First-principles data

Al<sub>5</sub>GaN<sub>5</sub>P (#146) by PBEsol => V/N 11.9 A^3/atom